formula, symmetry, system, method, remark, result
TlAlGeS3, P21/m, aluminum antisite on the germanium site (Al(Ge)), r²SCAN with HSE06 band edges, further charges may be stable, transition level above valence band (+1/-1) 0.50 eV; transition level below conduction band (+1/-1) 0.61 eV
ilmenite-type zinc tin trioxide, R-3, missing tin atom (v(Sn)), r²SCAN with HSE06 band edges, further charges may be stable, transition level above valence band (-3/-4) 2.68 eV; transition level below conduction band (-3/-4) 0.68 eV
Bi2Te2O5(TeO3)2, P21/c, tellurium interstitial (Te(i)), HSE06, -, transition level above valence band (+4/0) 2.17 eV; transition level below conduction band (+4/0) 1.90 eV; transition level above valence band (0/-1) 2.53 eV; transition level below conduction band (0/-1) 1.54 eV; transition level above valence band (-1/-2) 2.57 eV; transition level below conduction band (-1/-2) 1.49 eV
Mg3MoN4, Pmn21, "lithium on the magnesium site (Li(Mg)), site 2a: 0 0.16 0", HSE06, further charges may be stable, transition level above valence band (0/-1) 0.69 eV; transition level below conduction band (0/-1) 3.56 eV
Ba2ZnSb2, Ibam, missing zinc atom (v(Zn)), r²SCAN+rVV10 with HSE06 band edges, -, transition level above valence band (0/-1) 0.02 eV; transition level below conduction band (0/-1) 0.78 eV; transition level above valence band (-1/-2) 0.07 eV; transition level below conduction band (-1/-2) 0.72 eV
CuHg2InS4, Pmn21, indium antisite on the copper site (In(Cu)), HSE06, further charges may be stable, transition level above valence band (+2/+1) 0.71 eV; transition level below conduction band (+2/+1) 0.01 eV; transition level above valence band (+1/0) 0.72 eV; transition level below conduction band (+1/0) 0.00 eV
stannite CuZn2InS4, I-42m, Zn on In's site, r²SCAN with HSE06 band edges, further charges may be stable, transition level above valence band (0/-1) 0.39 eV; transition level below conduction band (0/-1) 1.66 eV
BiInS3, Pnma, tin on the bismuth site (Sn(Bi)), HSE06, -, transition level above valence band (+1/-1) 1.18 eV; transition level below conduction band (+1/-1) 1.00 eV
monoclinic zirconium oxide, -, scandium on the zirconium site (Sc(Zr)), HSE06, -, transition level above valence band (0/-1) 0.58 eV; transition level below conduction band (0/-1) 4.62 eV
MgGe2O5, P-1, aluminum on the magnesium site (Al(Mg)), HSE06, -, transition level above valence band (+1/0) 4.63 eV; transition level below conduction band (+1/0) 0.03 eV
MgHgSn2P4, I-4, Li on Hg's site, r²SCAN+rVV10 with HSE06 band edges, -, transition level above valence band (0/-1) 0.03 eV; transition level below conduction band (0/-1) 1.32 eV
HfZrO4, Pc, "Sc on Hf's site next to Ti on Hf's site, an ordered alloy", PBE0, the host may rearrange around Sc_Hf–Ti_Hf(+1), transition level above valence band (+1/0) 0.87 eV